Crystal  Functional  Remark  P–V pair migration energy (Ru sites) [eV]  Migration barrier of the P interstitial or interstitialcy [eV]
P diffusion in bulk hcp Ru  r2SCAN  this method missed its lab check  1.32  1.02